With vdW-DF-cx, we obtain for AgMgCa2Sr2 (P-1) (remark: doubtful: it includes the strain energy of another functional's geometry) an energy of mixing from SrCaAg and SrCaMg in the C2/m structure of 17.75 meV/atom.